First-principles data

Calculations on an unsupported 6-cation-layer HfO2 (101) slab cleaved from the tetragonal P42/nmc phase (bare slab with 1 Ba replacing surface-layer Hf and 1 oxygen vacancy per 45 Å² in-plane cell, indices in the 3.6 × 3.6 × 5.2 Å basis) with one-shot HSE06 on r²SCAN+rVV10 orbitals and geometries (remark: not checked against measurements; the doped film is only metastable) yield a solution energy (taking up rock-salt BaO and giving off monoclinic HfO2) of -2.137 eV per Ba.